{"compound": "tetragonal GaIn3La4", "space_group": "#123", "method": "DFT-r2SCAN", "interband contribution to ε2 at 0.5 eV": 25, "interband contribution to ε2 at 0.75 eV": 40, "interband contribution to ε2 at 1 eV": 50, "interband contribution to ε2 at 1.25 eV": 43, "interband contribution to ε2 at 1.5 eV": 34, "interband contribution to ε2 at 2 eV": 23}
{"compound": "Mn(IO3)2", "space_group": "P21", "method": "DFT-r2SCAN", "Mn spin moment magnitude (with SOC) [μ_B]": 4.14}
{"compound": "CaRuO4F", "space_group": "C2/m", "method": "DFT-r2SCAN", "avg. spin mag. moment per Ru (own + induced) [μ_B]": 1}
{"compound": "K2CePuO4", "space_group": "P2/m", "method": "DFT-HSE06", "calculated minimum vertical gap between the valence and conduction bands [eV]": 2.37}
{"compound": "tetragonal AuSr4N", "space_group": "#88", "method": "DFT-r2SCAN", "formation energy per atom [eV atom⁻¹]": -0.54}
{"compound": "monoclinic Sn2ZnBa2", "space_group": "#12", "method": "DFT-r2SCAN", "lightness (L*)": 73, "CIELAB red-green coordinate a*": -1, "b*": 1, "C* value in CIELAB color space": 1}
{"compound": "monoclinic Pu2I5", "space_group": "#15", "method": "r2SCAN+U", "ωp [eV]": 0.27, "Fermi-surface rms average of vF [×10⁵ m/s]": 0.31, "resistivity–mean free path product (ρλ) [×10⁻¹⁶ Ω m²]": 230, "min. plasma freq. [eV]": 0.15, "ωp,max [eV]": 0.39, "ρλ product along the best axis [×10⁻¹⁶ Ω m²]": 122}
{"compound": "BaCrCuAs2", "space_group": "I-4m2", "method": "DFT-r2SCAN", "bulk modulus K [GPa]": 59}
{"compound": "monoclinic MnBiTeO6", "space_group": "#14", "method": "r2SCAN+U", "Mn NQCC (absolute value) [MHz]": 30.1, "highest nuclear quadrupole resonance frequency of manganese [MHz]": 8.43, "principal EFG component Vzz at the Te site [×10²¹ V/m²]": 5.46, "quadrupole asymmetry parameter for tellurium": 0.27}
{"compound": "monoclinic InTlBr3", "space_group": "#14", "method": "r2SCAN+rVV10", "calculated minimum vertical gap between the valence and conduction bands [eV]": 3.11, "bandgap calculated with spin–orbit coupling (SOC) [eV]": 2.97}
{"compound": "cubic SnCu4Mn", "space_group": "#216", "method": "DFT-r2SCAN", "N_3d(EF) of Mn in states/(eV·Mn atom)": 0.12, "N_3d(EF) of Cu in states/(eV·Cu atom)": 0.046, "N_5s(EF) of Sn in states/(eV·Sn atom)": 0.012, "N_5p(EF) of Sn in states/(eV·Sn atom)": 0.23}
{"compound": "tetragonal Au4MgBa2Si3", "space_group": "#115", "method": "DFT-r2SCAN", "bare intraband plasma frequency ħω_p [eV]": 4.40, "smallest eigenvalue of the unscreened plasma frequency tensor [eV]": 4.02, "lowest plasmon energy [eV]": 11.88, "solar absorptivity of the opaque material [%]": 43, "visible transmittance T_vis at a film thickness of 10 nm [%]": 26, "hyperbolic window width [eV]": 0.00}